formula; symmetry; case; method; remark; M_tot per cell [μB]; maximum spin magnetic moment on a single atom [μB]
In2Ga2S2TeSe; P31m; neutral S-on-In antisite (next to 1 In, 1 Se and 2 Te), 24-atom cell; PBEsol+D3; doubtful; 0.022; 0.010
SSeSr₂; P4/nmm; point defect Sb_Se (site 2 of 2), 25% Sb; PBEsol; doubtful; 0.441; 0.130